r2SCAN predicts that C1 N1 Ta2 in P3m1 (remark: without LO-TO splitting) has a highest phonon wavenumber at q = 0 (without LO–TO splitting) of 680 cm⁻¹.
PBEsol predicts that As1 In4 Sb3 in P-4m2 (remark: without LO-TO splitting) has a highest phonon wavenumber at q = 0 (without LO–TO splitting) of 194 cm⁻¹.
PET-OMat-S (machine-learned potential) predicts that Cu1 In1 Ni1 in F-43m (remark: without LO-TO splitting) has a highest phonon wavenumber at q = 0 (without LO–TO splitting) of 209 cm⁻¹.
PBEsol gives B2 NiMn (-1.6% uniaxial strain along [110]) (remark: without LO-TO splitting) a highest phonon wavenumber at q = 0 (without LO–TO splitting) of 264 cm⁻¹.
PBEsol predicts that TiRhCu in C2/c (+1.5% biaxial strain in the (010) plane) (remark: without LO-TO splitting) has a highest phonon wavenumber at q = 0 (without LO–TO splitting) of 274 cm⁻¹.
r2SCAN gives Ga4 In1 Mg1 S8 in F-43m (-1% uniaxial strain along [111]) (remark: without LO-TO splitting) a highest phonon wavenumber at q = 0 (without LO–TO splitting) of 383 cm⁻¹.
PBEsol predicts that Pt7 Sc1 in Fm-3m (remark: without LO-TO splitting) has a highest phonon wavenumber at q = 0 (without LO–TO splitting) of 227 cm⁻¹.
rigid-ion Morse (force field) gives Ca6 Ge1 O8 in Fm-3m (remark: without LO-TO splitting) a highest phonon wavenumber at q = 0 (without LO–TO splitting) of 682 cm⁻¹.
HSE06 gives Ag2 Cd1 S1 Se3 Si1 in Cm (-1% biaxial strain in the (001) plane) (remark: without LO-TO splitting) a highest phonon wavenumber at q = 0 (without LO–TO splitting) of 484 cm⁻¹.
PBEsol gives NiSi2 in Fm-3m (+3% uniaxial strain along [110]) (remark: without LO-TO splitting) a highest phonon wavenumber at q = 0 (without LO–TO splitting) of 354 cm⁻¹.
r2SCAN predicts that Ga1 Ta1 V1 in Imma (remark: without LO-TO splitting) has a highest phonon wavenumber at q = 0 (without LO–TO splitting) of 406 cm⁻¹.
HSE03 gives cubic TiC (+1.5% uniaxial strain along [001], other dimensions held) (remark: without LO-TO splitting) a highest phonon wavenumber at q = 0 (without LO–TO splitting) of 527 cm⁻¹.
r2SCAN gives As2 In5 N2 P1 in Cm (remark: without LO-TO splitting) a highest phonon wavenumber at q = 0 (without LO–TO splitting) of 506 cm⁻¹.
SevenNet-0 (machine-learned potential) gives Ba1 Ga1 Sn1 Zn2 in I4mm (remark: doubtful: it relaxed to a cell whose proportions differ from the given one's by over 8%; without LO-TO splitting) a highest phonon wavenumber at q = 0 (without LO–TO splitting) of 136 cm⁻¹.
PBEsol predicts that FeRh2In in P4/mmm (-3% uniaxial strain along [100]) (remark: without LO-TO splitting) has a highest phonon wavenumber at q = 0 (without LO–TO splitting) of 230 cm⁻¹.
PET-OMat-S (machine-learned potential) predicts that S2 Se1 Te2 Zn5 in R3m (remark: without LO-TO splitting) has a highest phonon wavenumber at q = 0 (without LO–TO splitting) of 308 cm⁻¹.
r2SCAN gives Br5 Cs1 In4 in I4/m (on the lattice of CsIn4I5) (remark: without LO-TO splitting) a highest phonon wavenumber at q = 0 (without LO–TO splitting) of 103 cm⁻¹.
SevenNet-0 (machine-learned potential) predicts that F6 Ni1 Pt1 in R-3 (remark: without LO-TO splitting) has a highest phonon wavenumber at q = 0 (without LO–TO splitting) of 580 cm⁻¹.
PBEsol predicts that antifluorite Mg2C (+2.25% biaxial strain in the (110) plane, other dimensions held) (remark: without LO-TO splitting) has a highest phonon wavenumber at q = 0 (without LO–TO splitting) of 392 cm⁻¹.
SevenNet-l3i5 (machine-learned potential) gives C1 N1 Nb2 W2 in I-4m2 (remark: without LO-TO splitting) a highest phonon wavenumber at q = 0 (without LO–TO splitting) of 599 cm⁻¹.
PBEsol predicts that Al1 Au2 Sr1 in R-3m (remark: without LO-TO splitting) has a highest phonon wavenumber at q = 0 (without LO–TO splitting) of 277 cm⁻¹.
HSE06 gives Al2 Ge1 N4 Zn1 in Pm (remark: without LO-TO splitting) a highest phonon wavenumber at q = 0 (without LO–TO splitting) of 840 cm⁻¹.
r2SCAN predicts that Al1 Ca1 O1 Sb1 in P63mc (remark: without LO-TO splitting) has a highest phonon wavenumber at q = 0 (without LO–TO splitting) of 785 cm⁻¹.
PBEsol gives B1 Ir1 in P-6m2 (remark: without LO-TO splitting) a highest phonon wavenumber at q = 0 (without LO–TO splitting) of 563 cm⁻¹.
SevenNet-0+D3(BJ) (machine-learned potential) predicts that Al1 As1 Se1 Zn1 in R3m (remark: without LO-TO splitting) has a highest phonon wavenumber at q = 0 (without LO–TO splitting) of 304 cm⁻¹.
HSE06 gives In2Ga2AlAs5 in I-4m2 (+1.6% biaxial strain in the (001) plane) (remark: without LO-TO splitting) a highest phonon wavenumber at q = 0 (without LO–TO splitting) of 359 cm⁻¹.
MACE-MPA-0 (machine-learned potential) gives As1 Au1 N2 Ti4 in P-6m2 (remark: without LO-TO splitting) a highest phonon wavenumber at q = 0 (without LO–TO splitting) of 500 cm⁻¹.
PBEsol predicts that Cu1 Ru1 Ti1 in I4mm (remark: without LO-TO splitting) has a highest phonon wavenumber at q = 0 (without LO–TO splitting) of 283 cm⁻¹.
r2SCAN predicts that Ge4 Ir1 Pd1 in P4/mmm (on the lattice of IrNiGe4) (remark: without LO-TO splitting) has a highest phonon wavenumber at q = 0 (without LO–TO splitting) of 250 cm⁻¹.
PBEsol predicts that Sr2TiNbO6 in I4/m (remark: without LO-TO splitting) has a highest phonon wavenumber at q = 0 (without LO–TO splitting) of 782 cm⁻¹.
PET-MAD-S 1.6 (machine-learned potential) predicts that Li2 Mg1 Se4 Si1 in Pmn21 (remark: without LO-TO splitting) has a highest phonon wavenumber at q = 0 (without LO–TO splitting) of 438 cm⁻¹.
PBEsol gives Al1 As2 In3 P2 in P3m1 (-3% uniaxial strain along [1-100]) (remark: without LO-TO splitting) a highest phonon wavenumber at q = 0 (without LO–TO splitting) of 376 cm⁻¹.